Calculated properties

Compound & Symmetry & Case & Functional & Remark & Result \\
\hline
CH3C(O)2CHC(CH3)O on Rh(100) & - & - & rev-vdW-DF2 & this method missed its lab check & formation energy E_f with respect to gaseous CH4, H2O and H2 4.54 eV \\
gas-phase proton-transfer reaction BBr3 + H2O2 → BBr2OOH + HBr & - & - & transition-state theory with Eckart tunneling on r2SCAN-D4//ωB97X-D3(BJ) & the same calculation in ωB97M-V missed its lab check on rates & log₁₀ of the second-order rate constant (cm³ molecule⁻¹ s⁻¹) in the infinite-pressure limit at 100 °C -16.7; log₁₀ of the second-order rate constant (cm³ molecule⁻¹ s⁻¹) in the infinite-pressure limit at 200 °C -16.2; log₁₀ of the second-order rate constant (cm³ molecule⁻¹ s⁻¹) in the infinite-pressure limit at 300 °C -15.8; log₁₀ of the second-order rate constant (cm³ molecule⁻¹ s⁻¹) in the infinite-pressure limit at 400 °C -15.4 \\
amorphous In-Ga-Zn-O (In:Ga:Zn = 2:1:2) & - & In atom (with a share of the trapped electrons; neighbours O at 2.19, 2.19, 2.25 and 2.29 Å; nearest metal In at 2.85 Å; 1.97 Å from the defect) at an O vacancy holding one H (charge -1; as H on metal; the missing O was bonded to 2 In and 2 Zn; nearest metals In at 2.0 Å, Zn at 2.0 Å, In at 2.1 Å, Zn at 2.3 Å and Ga at 3.4 Å) & r2SCAN & a learned potential made the glass; it may ionize in a larger cell; metals trap two of the electrons, and in HSE06 such forms are almost never as stable as charge +1 & excess s-electron population in the atomic sphere over that of the same atom in the absence of the defect 0.16 \\
unpassivated (010) face of β-Ga2O3 & - & ordered monolayer of the sulfonic acid C4H10O3S (R-SO3H → RSO3* + H*, R = butyl, H* on a surface anion), 1.46 molecules per nm², 1 per cell & optB88-vdW on rev-vdW-DF2 geometries & this kind of calculation missed its lab check; such changes were mostly too negative & work function shift ΔΦ on coating (vacuum-level step, excluding band bending) -0.56 eV \\
Hf0.5Zr0.5O2:Er (Pca2₁, 6.25% cation-site substitution, 1.56% of O sites vacant for charge balance) & - & (111) film at 0% biaxial strain, one quasi-random Hf15Zr15Er2O63 cell, uniform polarization reversal through the tetragonal structure & r2SCAN+rVV10 & not checked against measurements & polarisation switching barrier 48.1 meV per formula unit; ΔE between final and initial polarization states, E_final − E_initial, with dopants kept on their original sites 14.6 meV per formula unit; half the switched polarization along c 49.0 μC/cm2; out-of-plane spontaneous polarization 28.5 μC/cm2 \\
Mo3Si & Pm-3n & P trapped at a vacancy of Mo, P next to 6 Mo and 3 Si, including the vacancy's formation, P taken from PH3 with release of H2, removed Mo referred to the pure element & r2SCAN & not checked against measurements & energy of solution ΔE_sol (ZPE not included) 1.40 eV; solution energy E_sol including zero-point energy 1.21 eV \\
h-BN & - & H(i)-N(B) complex, at the measured lattice, charge -2, spin 1/2, about C1 symmetry, nucleus: N with 3 B at 1.43 to 1.47 Å, 3.06 Å from the atom with the most spin & HSE06 & the sign means little, as η is near 1 & ¹⁴N NQCC 0.25 MHz; EFG asymmetry parameter η 0.94 \\
amorphous In-Ga-Zn-O (In:Ga:Zn = 1:1:2) & - & O atom (bonded to 1 In and 3 Zn; 3.11 Å from the defect) at an O vacancy holding two H (charge +2; as one H on metal and a hydroxyl; the missing O was bonded to 1 In, 1 Ga and 2 Zn; nearest metals Zn at 2.0 Å, Zn at 2.0 Å, In at 2.2 Å, Ga at 2.4 Å and Zn at 3.4 Å) & r2SCAN & not checked against measurements; a learned potential made the glass; without the cell's charged background, about 0.2 eV higher per unit of positive charge; with the core hole its sign may differ & O 1s XPS binding energy shift (initial-state approximation) referenced to the mean of all O sites in the defect-free film -0.12 eV; initial-state ΔBE(O 1s) vs. the same atom without the defect 0.16 eV \\
Cl replacing Al at the coincidence-site interface joining the (110) face of NiAl to a graphene bilayer & - & one solute atom per 1.04 nm², matched at 9:20 surface cells, rotated by 30°, graphene strained by 0.8% and -1.2% & r2SCAN+rVV10 & not checked against measurements; an idealized interface, with no sites tried inside the graphene; the solute relaxes over 1 Å off that site & E_seg at the most stable segregation site, relative to a substitutional site in bulk NiAl (negative if bound) -3.34 eV \\
free-standing graphene with a Stone-Wales defect and one Br atom & - & - & transition-state theory on RPBE-D3(0) on r2SCAN+rVV10 geometries & not checked against measurements; bonds of the sheet break open; the atom probably desorbs more easily than it passes; rough, by a factor of ten or more; no tunnelling & log₁₀(k/s⁻¹) for through-sheet barrier crossing from the landing site at 25 °C -116.8; log₁₀(k/s⁻¹) for through-sheet barrier crossing from the landing site at 400 °C -45.5 \\
O interstitial near the amorphous Al2O3/amorphous SiO2 interface & - & 4.7 Å into the amorphous Al2O3 from interface 1, bonded to 2 Al + 1 O at charge +1, bonded to 3 Al at charge -2, Fermi level at the VBM of amorphous Al2O3, against O2 molecules & HSE06 & one site in one model; includes a wider rearrangement of the stack; not checked against measurements & formation energy for a defect charge of 0 0.51 eV \\
amorphous SiO2 with 4.1 OH groups/nm² & - & O atom (in ClOP; bonded to P; accepting 2 H bonds from O) of the adsorbed product of the step O-H* + O-POCl2* → (O)2POCl* + HCl (earlier: POCl3 binds at O-H and loses Cl as HCl), coverage 0.69 per nm² & PBEsol ΔSCF on r2SCAN+rVV10 geometries & its lab check passed, but had no case like this; one small patch, and a learned potential made the glass; the surface is metastable, as it has a lower form; the product may have lower forms & O 1s binding energy (referenced to the vacuum level of the adsorbate-free surface, calibrated to one measured line) 537.77 eV; ΔBE(O 1s) vs. the substrate peak -0.39 eV \\